Computed values

DFT (r2SCAN) predicts that intermetallic Sc12Ni6Ga (space group Im-3) has a Ni quadrupolar coupling constant CQ (absolute value) of 28.1 MHz, a Ni NQR frequency ν_NQR (highest line) of 15.4 MHz and an electric field gradient Vzz at Ga of 0.00 ×10²¹ V/m².
DFT (r2SCAN) gives intermetallic Ca3Pd2Zn (space group Pnma) a formation enthalpy of -0.6 eV atom⁻¹.
DFT (r2SCAN) predicts that intermetallic TiPt4Zn3 (space group Pmma) has a colour parameter L* of 78, a colour parameter a* of 0.00, a CIELAB b* of 0.00 and a CIELAB chroma C* of 0.00.
DFT (r2SCAN) predicts that barium rhodium vanadium oxide (BaRhV2O8) (space group P-3) has a me* in the ab plane of 14 m₀.